Computed values

Task: estimate the r²SCAN+rVV10 result for V_{In}× (site 5 of 7) in Ga1 In7 S2 Se6 (space group P1) (32-atom cell, from the pure elements) (remark: doubtful: it includes the strain energy of another functional's geometry).
Answer: formation energy E_f 2.5 eV

Task: estimate the PET-MAD-S 1.6 (machine-learned potential) result for a neutral Cu vacancy in CsCu4S3 (space group P4/mmm) (32-atom cell, from the pure elements).
Answer: formation energy E_f 0.5 eV

Q: What does r²SCAN+SOC give for Zn_{Al}× (site 2 of 3) in Ag3 Al4 Ba2 Zn1 (space group P-4m2) (40-atom cell, from the pure elements)?
A: The formation energy E_f is 0.2 eV.

Task: estimate the WC result for S_{Te}× (site 2 of 4) in Cd8 S1 Te7 (space group Amm2) (32-atom cell, from the pure elements) (remark: doubtful: it includes the strain energy of another functional's geometry).
Answer: formation energy E_f -0.2 eV

Q: What does hybrid DFT (HSE06) give for As_{Sb}× (site 3 of 5) in Al6 As3 In2 Sb5 (space group R3m) (48-atom cell, from the pure elements) (remark: doubtful: it includes the strain energy of another functional's geometry)?
A: The formation energy E_f is -0.5 eV.

Q: What does MACE-MPA-0 (machine-learned potential) give for a neutral O vacancy (site 1 of 3) in BaGeAs2O8 (space group C2/m) (36-atom cell, from the pure elements)?
A: The formation energy E_f is 2.1 eV.

Q: What does DFT (LDA) give for V_{Se}× (next to 4 Zn) in Mg1 Se3 Zn2 (space group I-4m2) (30-atom cell, from the pure elements) (remark: doubtful: it includes the strain energy of another functional's geometry)?
A: The formation energy E_f is 4.0 eV.

Task: estimate the DFT (r2SCAN) result for H_{i}× in Bi1 Ca4 N1 Se1 (space group Cmcm) (28-atom cell, from the pure elements).
Answer: formation energy E_f 0.9 eV

Task: estimate the MACE-MPA-0 (machine-learned potential) result for V_{Ni}× in Al3 Co6 Ni2 Pt1 (space group C2/m) (24-atom cell, from the pure elements).
Answer: formation energy E_f 1.5 eV

Q: What does SevenNet-0 (machine-learned potential) give for Li_{i}× in alpha-CaB2H8 (space group Fddd) (44-atom cell, from the pure elements)?
A: The formation energy E_f is -1.5 eV.

Q: What does r²SCAN+SOC give for a neutral Nb-on-V antisite in NbVP (space group P31m) (27-atom cell, from the pure elements) (remark: doubtful: it includes the strain energy of another functional's geometry)?
A: The formation energy E_f is 0.7 eV.

Q: What does DFT (PBEsol) give for V_{In}× (site 3 of 4) in Al1 In4 P1 Sb4 (space group Cm) (30-atom cell, from the pure elements) (remark: doubtful)?
A: The formation energy E_f is 2.0 eV.

Q: What does r²SCAN+rVV10 give for V_{Sr}× in Mn1 Sn1 Sr1 (space group P4/nmm) (24-atom cell, from the pure elements) (remark: doubtful: it includes the strain energy of another functional's geometry)?
A: The formation energy E_f is 3.1 eV.

Task: estimate the hybrid DFT (HSE06) result for N_{i}× in C2 Sn2 Ta3 Ti1 (space group P3m1) (32-atom cell, from the pure elements) (remark: doubtful: it includes the strain energy of another functional's geometry).
Answer: formation energy E_f 1.6 eV

Task: estimate the PET-OMAD-S (machine-learned potential) result for Al_{Y}× in Al1 In1 Sc1 Y1 (space group F-43m) (32-atom cell, from the pure elements).
Answer: formation energy E_f 1.2 eV

Q: What does MACE-MPA-0 (machine-learned potential) give for Nb_{Hf}× (11-fold site) in Hf6 Nb1 Sn2 (space group P31m) (27-atom cell, from the pure elements) (remark: doubtful: it relaxed to a cell whose proportions differ from the given one's by over 8%)?
A: The formation energy E_f is 0.7 eV.

Task: estimate the PBEsol+D3(BJ) result for V_{O}× (site 3 of 4) in Mg3 O7 Zn4 (space group Imm2) (28-atom cell, from the pure elements) (remark: doubtful: it includes the strain energy of another functional's geometry).
Answer: formation energy E_f 4.7 eV

Q: What does BEEF-vdW give for V_{Ag}× (site 2 of 2) in Ag2 Ca1 Se4 Te1 (space group Imma) (32-atom cell, from the pure elements) (remark: doubtful: it includes the strain energy of another functional's geometry)?
A: The formation energy E_f is 0.3 eV.

Q: What does DFT (PBEsol) give for V_{Sc}× in O1 Sc1 Ti1 (space group P4/nmm) (24-atom cell, from the pure elements)?
A: The formation energy E_f is 1.5 eV.

Q: What does DFT (LDA) give for a neutral In vacancy (6-fold site) in CsIn3 (space group F222) (24-atom cell, In-rich) (remark: doubtful: it includes the strain energy of another functional's geometry)?
A: The formation energy E_f is 1.2 eV.

Q: What does OFR2 give for V_{N}× (site 4 of 4) in Al3 B2 In3 N8 (space group Cmm2) (32-atom cell, from the pure elements) (remark: doubtful: it includes the strain energy of another functional's geometry)?
A: The formation energy E_f is 1.8 eV.

Q: What does r²SCAN+D3(BJ) give for Sb_{i}× in Bi2 In1 Sb3 Te9 (space group P3m1) (45-atom cell, from the pure elements) (remark: doubtful: a label or description may not fit the structure that was computed)?
A: The formation energy E_f is 1.6 eV.

Task: estimate the hybrid DFT (HSE06) result for Zr_{Al}× in cubic ZrAl3 (32-atom cell, Al-rich) (remark: doubtful: it includes the strain energy of another functional's geometry).
Answer: formation energy E_f 2.5 eV

Task: estimate the SevenNet-0 (machine-learned potential) result for V_{Ni}× (site 1 of 4) in Ni8 Zn3 Zr1 (space group P3m1) (36-atom cell, from the pure elements).
Answer: formation energy E_f 1.1 eV